Computed values

## GaMe3 adsorbed on hydroxylated anatase TiO2(001), with 4.7 terminal OH per nm², molecular adsorption, coverage 0.78 nm⁻²
r2SCAN+rVV10 results
remark: the real surface's reconstruction is left out
shortest bond from adsorbate Ga to surface O: 2.13 Å
largest change in Ga–C bond distance upon adsorption: 0.024 Å

## GaMe3 adsorbed on α-cristobalite SiO2(101) with 2.4 OSiMe3 and 2.4 OH per nm², molecular adsorption, coverage 0.61 nm⁻²
r2SCAN+rVV10 results
remark: distant slab atoms move, so it may depend on the cell's size; one of several forms of this termination
shortest bond from adsorbate Ga to surface O: 2.24 Å
largest change in Ga–C bond distance upon adsorption: 0.022 Å

## GaMe3 adsorbed on hydroxylated monoclinic ZrO2(-111), with 4.5 bridging OH per nm², molecular adsorption, coverage 0.75 nm⁻²
r2SCAN+rVV10 results
remark: a bond of the surface opens
shortest bond from adsorbate Ga to surface O: 2.04 Å
largest change in Ga–C bond distance upon adsorption: 0.036 Å

## Ga2Cl6 adsorbed on hydroxylated α-Al2O3(0001), with 15.3 bridging OH per nm², coverage 0.73 per nm², intact
r2SCAN+rVV10 results
remark: partly dissociated, with a bond stretched by over 18%; at best metastable, as a reacted form is lower in r2SCAN+rVV10
shortest bond from adsorbate Ga to surface O: 2.00 Å
shortest H···Cl hydrogen-bond distance (surface O-H donor): 2.17 Å
largest change in Ga–Cl bond distance upon adsorption: 3.251 Å

## GaEt3 adsorbed on hydroxylated monoclinic HfO2(-111), with 2.3 terminal OH, 2.3 bridging OH and 2.3 H2O per nm², molecular adsorption, coverage 0.76 nm⁻²
r2SCAN+rVV10 results
remark: a bond of the surface opens
shortest bond from adsorbate Ga to surface O: 2.04 Å
largest change in Ga–C bond distance upon adsorption: 0.044 Å

## GaEt3 adsorbed on hydroxylated wurtzite ZnO(10-10), with 3.0 terminal OH, 3.0 bridging OH and 3.0 H2O per nm², coverage 0.75 per nm², intact
r2SCAN+rVV10 results
shortest bond from adsorbate Ga to surface O: 2.06 Å
largest change in Ga–C bond distance upon adsorption: 0.041 Å